Within DFT (r2SCAN), the Zn_Co defect in CoNiCu2 (P-6m2) (25% Zn) is found to have an electronic density of states near the Fermi level (within about 0.4 eV) of 0.727 states/eV per atom, an electron spin polarization in an energy window around EF of -47.35 %, a total magnetization of the cell of 6.807 Bohr magnetons and a largest local spin magnetic moment μ_spin of 1.925 Bohr magnetons.

Ti2MoNi (Fm-3m) was studied in DFT (r2SCAN), where its cell volume per atom equals 14.4 Å³/atom.